Calculated properties

GaInAlAs3 (space group No. 1) | LAK (remark: doubtful: it includes the strain energy of another functional's geometry) | energy of mixing ΔE_mix (reference states: In2GaAs3 and Al2GaAs3, both in space group Cc) 5.926 meV per atom